Compound	Case	Functional	Remark	a$_{iso}$(⁷³Ge) [MHz]	Anisotropic ⁷³Ge hyperfine coupling constant b (A∥ = a + 2b) [MHz]
α-germanium	Hg$_{Ge}$ center, at the measured lattice, charge -1, spin 1/2, about Cs symmetry, nucleus: Ge with 4 Ge at 2.44 to 2.45 Å, 3.94 Å from the atom with the most spin	DD-PBE0 on HSE06 geometries	probably depends on the cell's size; sensitive to the k-mesh; the isotropic part lacks core polarization	-3.66	-1.38
hexagonal germanium oxide	Si$_{Ge}$-F$_{O}$ pair, charge 0, spin 1/2, about C1 symmetry, nucleus: Ge with 3 O at 1.77 to 1.78 Å, with the most spin	HSE06	this charge is never the stable one; the isotropic part lacks core polarization	-769	-19.9